Task: estimate the HSE06 result for a (010) slab of CoFeSi in Pnma, No. 62 (film thickness 7.4 Å).
Answer: magnetization M 1.40 μB/atom

Task: estimate the PBEsol result for a (100) slab of LaCoO₃ (lanthanum cobaltite) in Pnma, No. 62 (film thickness 10.6 Å).
Answer: magnetization M 0.22 μB/atom

Task: estimate the PBEsol result for CrCs₄Se₂S₂ in C2, No. 5.
Answer: magnetization M 0.22 μB/atom

Q: What does r2SCAN give for the (101) surface of RbCo2Se2 in I4/mmm (11.0 Å film)?
A: The magnetization M is 0.77 μB/atom.

Task: estimate the PBEsol result for Co₄ScSb₂ in P4₂/mnm, No. 136.
Answer: magnetization M 0.43 μB/atom

Q: What does r2SCAN give for FeMn₂Hf₃ in P4/mmm, No. 123?
A: The magnetization M is 0.24 μB/atom.

Q: What does HSE06 give for a (100) film of SnLaO (slab thickness of about 10 Å, indexed in the ordered cell, La atoms nearest the surface replaced with Gd)?
A: The magnetization M is 0.93 μB/atom.

Task: estimate the r2SCAN result for a (110) film of Pt₈V (thickness ≈ 12 Å, Ni substituted for the outermost Pt) (remark: doubtful).
Answer: magnetization M 0.24 μB/atom

Task: estimate the r2SCAN result for Fe2PdMn6 in C2/m (remark: not the ground state; doubtful).
Answer: magnetization M 0.37 μB/atom

Task: estimate the HISS result for a (001) slab of γ-manganese dioxide in C2/m, No. 12 (film thickness 15.0 Å) (remark: not the ground state).
Answer: magnetization M 1.00 μB/atom

Q: What does r2SCAN+rVV10 give for the (100) surface of HfVO4 in C2/m (18.1 Å film)?
A: The magnetization M is 0.17 μB/atom.

Q: What does r2SCAN give for a (112̄0) slab of CoAs₂O₆ in P3̄1m, No. 162 (film thickness 7.2 Å) (remark: not the ground state)?
A: The magnetization M is 0.33 μB/atom.

Q: What does PBEsol give for In₆Al₂Pd₂Ce in C2/m, No. 12?
A: The magnetization M is 0.09 μB/atom.

Task: estimate the PBEsol result for CoPt3Ni3 in Imm2.
Answer: magnetization M 0.71 μB/atom

Q: What does HSE06 give for Co₇Nb₂ in C2/m, No. 12?
A: The magnetization M is 1.22 μB/atom.

Q: What does HSE06 give for a (110) slab of quaternary Heusler SnCoRhMn (film thickness 4.3 Å)?
A: The magnetization M is 1.54 μB/atom.